SnZnCu2S2Te2 (space group Fmm2, No. 42) by LDA => average volume per atom 23 Å³ per atom
Zn5Ga (space group P-6m2, No. 187) by PBEsol => average volume per atom 15 Å³ per atom
SnAg3Ca2 (space group R-3m, No. 166) by SevenNet-l3i5 (machine-learned potential) => average volume per atom 24 Å³ per atom
Zn2HgCd3Te6 (space group Cm, No. 8), biaxially strained by +1% in the (100) plane by PET-MAD-S 1.6 (machine-learned potential) => average volume per atom 33 Å³ per atom
Al4AgNi (space group P4/mmm, No. 123) by OFR2 => average volume per atom 17 Å³ per atom
HfSe2Br2 (space group P-1, No. 2) by PET-OMAD-S+D3(BJ) (machine-learned potential) => average volume per atom 25 Å³ per atom
Sc3Ti3Ru2Al4 (space group I4/mmm) by r2SCAN => average volume per atom 17 Å³ per atom
Ag8ScZr (space group P4/m, No. 83) by OFR2 => average volume per atom 17 Å³ per atom
Sn3S2Se4 (space group Cm, No. 8) by rVV10 => average volume per atom 26 Å³ per atom
In2ZrF6 (space group C2/m), -2% uniaxial strain along [100] by PBEsol => average volume per atom 19 Å³ per atom
SbInS3 (space group R3c, No. 161) by SCAN+rVV10 => average volume per atom 24 Å³ per atom
AlTiPt6 (space group P4/mmm) by HSE06 => average volume per atom 15 Å³ per atom
ScInB2N4 (space group I-42m, No. 121) by r2SCAN+D3(BJ) => average volume per atom 10 Å³ per atom
SnPbS2 (space group R-3m, No. 166), biaxially strained by +0.5% in the (0001) plane by r2SCAN => average volume per atom 26 Å³ per atom
ZnMgO2 (space group P3m1, No. 156) by PBEsol => average volume per atom 12 Å³ per atom
AlPd2Sr (space group Pmmn, No. 59) by N12 => average volume per atom 21 Å³ per atom